Compound  Space group  Case  Method  Remark  Mean Fermi velocity [10⁵ m/s]
PtGe  P63/mmc  on the lattice of ZrGe  TPSS  doubtful  6.532
Cu3Pt  Pm-3m  uniaxial strain ∥ [110]: +3%  r²SCAN-L  doubtful  5.708